HSE06 hybrid DFT predicts that Al7As4Sb3 [R3m] (constrained to the Al7P4Sb3 lattice) has a calculated minimum direct band gap of 1.437 eV.
r2SCAN meta-GGA gives Cu7Ni [Fm-3m] (constrained to the PdCu7 lattice) a magnetic moment of 0.00 μB per atom.
r2SCAN meta-GGA gives FePdSrGe2 [F222] a calculated energy gap of 0.00 eV.
DFT (PBEsol) predicts that ordered Zn0.25Hg0.75S [Amm2] (remark: without LO-TO splitting) has a highest-frequency Γ mode without LO–TO splitting of 301 1/cm.
vdW-DF2 predicts that In3ScO6 [Pmn2_1] (remark: doubtful: the cell and its end members may not have kept one structure) has an energy of mixing ΔE_mix (reference states: Sc2O3 and In2O3, both in space group Pnma) of 13.42 meV atom⁻¹.
DFT (PBEsol) gives Mg4BaGe2Si [P4/mmm] (remark: without LO-TO splitting) a highest-frequency Γ mode without LO–TO splitting of 287 1/cm.
PET-OMAD-S+D3(BJ) (machine-learned potential) gives Al2GaScN4 [R3m] ((0001) biaxial strain, ε∥ = +2.25%, ε⊥ = 0) a strain energy of 14.88 meV atom⁻¹ and an average of the two in-plane principal stresses (tension taken as positive) of 8.883 GPa.
DFT (PBEsol) gives InTi2HfB [P4/mmm] a volume per atom of 16.8 A^3/atom.